DFT results

formula, space group, method, formation energy [eV per atom]
pyrite-type GeN2, Pa-3, r2SCAN, 0.20